DFT results

* trigonal AuCu2Sn (space group P3m1, No. 156): PBEsol crystal density 11.22 g cm⁻³, avg. NN distance rNN 2.587 Å, cell length a 2.994 Å, cell length c 8.439 Å, average nearest-neighbor distance at the 12-coordinate Cu site 2.791 Å
* rhombohedral Zr3N2 (space group R-3m, No. 166), same cell size and shape as Ti3N2: SOGGA electronic density of states near the Fermi level (within about 0.2 eV) 0.343 states/eV per atom
* LaInF6 (space group Fm-3m): BLYP volume per atom 22.4 Å3/atom
* cubic YTiInGa (space group F-43m, No. 216): PBEsol (remark: not the ground state) lowest optical-branch frequency at the BZ center (negative for an imaginary mode) 132.7 cm⁻¹